[revTPSS] yttrium iron silicide YFeSi (space group P4/nmm): E_f = -0.69 eV atom⁻¹
[r2SCAN] thulium molybdenum oxide TmMoO4 (space group C2/c): E_f = -2.97 eV atom⁻¹
[r2SCAN] zinc tin sulfide Zn2SnS4 (space group I-42m): E_f = -0.73 eV atom⁻¹
[r2SCAN+D4] Bi4Te2S (space group R-3m): E_f = -0.24 eV atom⁻¹
[r2SCAN] barium chromium sulfide Ba3CrS5 (space group P63/mcm): E_f = -1.86 eV atom⁻¹
[r2SCAN] MgGe2O3 (space group Pnma): E_f = -1.72 eV atom⁻¹
[HSE06] barium telluride BaTe2 (space group I4/mcm): E_f = -1.39 eV atom⁻¹
[HSE06] titanium molybdenum nitride Ti3MoN4 (space group Pm-3m): E_f = -1.37 eV atom⁻¹
[r2SCAN] Ti8Al4C3O (space group P63/mmc): E_f = -1.02 eV atom⁻¹
[r2SCAN+rVV10] Ge2Te3 (space group Cc): E_f = 0.04 eV atom⁻¹
[r2SCAN] La-Pd-Cu compound La2PdCu3 (space group Imm2): E_f = -0.38 eV atom⁻¹
[HSE06] ordered AlSb0.25P0.75 (space group P-43m): E_f = -0.56 eV atom⁻¹
[HSE06] CuGa2AsTe2 (space group I-4m2): E_f = -0.42 eV atom⁻¹
[vdW-DF3-opt2] 1T-TiS2 (space group P-3m1): E_f = -1.40 eV atom⁻¹ [experiment: formation enthalpy -407.1 kJ/mol, or -1.406 eV/atom (hexagonal, 298 K)]
[r2SCAN+rVV10] palladium germanide Pd25Ge9 (space group P-3): E_f = -0.46 eV atom⁻¹
[r2SCAN] YZr3Al8 (space group P3m1): E_f = -0.58 eV atom⁻¹